Task: estimate the DFT (LDA) result for AgRbBr2 in P4/mmm, tetragonal (remark: doubtful: it includes the strain energy of another functional's geometry).
Answer: mixing energy relative to RbBr and AgBr in the Fm-3m structure 178.7 meV atom⁻¹